Simulation summary

BEEF-vdW on rev-vdW-DF2 geometries predicts that an ordered monolayer of the phosphonic acid C7H9O3P (R-PO(OH)2 → RPO3H* + ½ H2, R = benzyl) on bare Ta(110) (remark: not checked against measurements; a small difference, which magnifies errors) has a reaction energy per additional molecule as coverage goes from 3.72 to 4.35 nm⁻² (negative if favourable) of -2.0 eV and a reaction energy per additional molecule as coverage goes from 4.35 to 5.21 nm⁻² (negative if favourable) of 2.0 eV.
rev-vdW-DF2 gives an ordered monolayer of the carboxylic acid C13H10O2 (R-COOH → RCOO* + ½ H2, R = biphenyl-4-yl) on bare W(110) (remark: not checked against measurements; a small difference, which magnifies errors; at one density or more, a carboxylate has bent over, and binds through its carbon too) a reaction energy per additional molecule as coverage goes from 3.54 to 4.04 nm⁻² (negative if favourable) of -2.6 eV.
optB88-vdW on rev-vdW-DF2 geometries predicts that an ordered monolayer of the phosphonic acid C12H24F3O3P (R-PO(OH)2 → RPO3H* + H*, R = 12,12,12-trifluorododecyl, H* on a surface anion) on bare rutile SnO2(110) (remark: not checked against measurements; sensitive to the slab's thickness; a small difference, which magnifies errors; at one density or more, not every molecule is bonded to the surface; at one density or more, a proton has passed between the heads, so the equation gives their average form) has a reaction energy per additional molecule as coverage goes from 3.11 to 4.66 nm⁻² (negative if favourable) of -2.6 eV.